Calculated properties

Crystal & Space group & System & Functional & Result \\
\hline
Hf5Si3 & P63/mcm & r2SCAN structure & LAK & product ρλ of resistivity and mean free path (constant mean free path, along a) 29.7 ×10⁻¹⁶ Ω m²; product ρλ of resistivity and mean free path (constant mean free path, along c) 16.4 ×10⁻¹⁶ Ω m²; product ρλ of resistivity and mean free path (constant mean free path, from the conductivity's mean over directions) 23.4 ×10⁻¹⁶ Ω m² \\
Ti2PbC & P63/mmc & r2SCAN structure & LAK & product ρλ of resistivity and mean free path (constant mean free path, along a) 9.42 ×10⁻¹⁶ Ω m²; product ρλ of resistivity and mean free path (constant mean free path, along c) 36.6 ×10⁻¹⁶ Ω m²; product ρλ of resistivity and mean free path (constant mean free path, from the conductivity's mean over directions) 12.5 ×10⁻¹⁶ Ω m² \\
La3Pd4Ge4 & Immm & r2SCAN structure, axes a < b < c & r²SCAN & product ρλ of resistivity and mean free path (constant mean free path, along a) 12.5 ×10⁻¹⁶ Ω m²; product ρλ of resistivity and mean free path (constant mean free path, along b) 17.5 ×10⁻¹⁶ Ω m²; product ρλ of resistivity and mean free path (constant mean free path, along c) 30.9 ×10⁻¹⁶ Ω m²; product ρλ of resistivity and mean free path (constant mean free path, from the conductivity's mean over directions) 17.7 ×10⁻¹⁶ Ω m² \\
C1 Mo3 Re2 & P4132 & r2SCAN-optimized geometry & LAK & product ρλ of resistivity and mean free path (constant mean free path) 19.3 ×10⁻¹⁶ Ω m² \\